GAM gives orthorhombic InNi2 (Pnma) (+0.5% uniaxial strain along [001]) a density of states N(E) averaged over approximately EF ± 0.4 eV of 0.780 states/eV per atom.
rev-vdW-DF2 predicts that orthorhombic ScGeTe4 (Cmc2_1) (at 1.5 GPa) has a density of states N(E) averaged over approximately EF ± 0.4 eV of 0.430 states/eV per atom.
r2SCAN+rVV10 predicts that Ta4Te7S (Pm) has a density of states N(E) averaged over approximately EF ± 0.4 eV of 0.497 states/eV per atom.
DFT (r2SCAN) predicts that Fe2CoNiGe8 (Immm) has a density of states N(E) averaged over approximately EF ± 0.4 eV of 0.268 states/eV per atom, an electron spin polarization in an energy window around EF of 35.61 % and a highest spin moment of any atom of 1.014 μ_B.
rev-vdW-DF2 predicts that rhombohedral GeAs2Te4 (R3m) (R3m order with 30% unlike pairs) has a density of states N(E) averaged over approximately EF ± 0.4 eV of 0.190 states/eV per atom and an E_rel (reference: R-3m ordering, 40% unlike pairs) of -0.996 meV per atom.
hybrid DFT (HSE06) gives trigonal LuBaP2O8 (P-3m1) (-2% biaxial strain in the (0001) plane) a density of states N(E) averaged over approximately EF ± 0.4 eV of 0.635 states/eV per atom, an energy difference ΔE with respect to the unstrained lattice of 5.414 meV per atom and a half-trace of the in-plane stress tensor (compression negative) of -2.837 GPa.
DFT-PBEsol gives tetragonal NiFe2Mn3 (I4/mmm) a density of states N(E) averaged over approximately EF ± 0.4 eV of 1.303 states/eV per atom, an electron spin polarization in an energy window around EF of 44.58 % and a highest spin moment of any atom of 2.714 μ_B.
DFT (r2SCAN) gives orthorhombic ZrHfSr2P4 (Cmmm) (P2/m order with 62% unlike pairs) a density of states N(E) averaged over approximately EF ± 0.4 eV of 0.221 states/eV per atom and an E_rel (reference: P2/m ordering, 46% unlike pairs) of 355.6 meV per atom.